compound	space group	method	remark	energy of mixing from Zn2GaNO2 and Cd2GaNO2 in the Cmc21 structure [meV/atom]
Zn3CdGa2N2O4	No. 1	rMS-RPBEl	doubtful: it includes the strain energy of another functional's geometry	8.828